DFT results

Q: What does r2SCAN+rVV10 give for HCl/β-Si3N4(10-10) (6.8 molecules nm⁻² adsorbed on the clean surface) (surface unit cell of 1.32 nm²) (remark: a rebuilt layer, which a real surface needn't reach; from a provisional projection)?
A: The ⟨ICOHP⟩ of H–N bonds, added H bound to 1 N is -8.85 eV and the ICOBI-derived mean bond order of H–N bonds formed by added H having 1 N in the first coordination shell is 0.83.